Calculated properties

V₆PdGa (No. 200) by TM (remark: doubtful: the cell isn't fully relaxed) => calculated band gap 0.00 eV
Hf2BiAs (R-3m) by DFT-HSE06 => calculated band gap 0.00 eV
Rb₂CdGeSe₄ (No. 82), [100], [001] shear strain component = +4.5% by DFT-HSE06 => calculated band gap 2.48 eV
In₃BP₂Sb₂ (No. 6) by DFT-PBEsol => calculated band gap 0.00 eV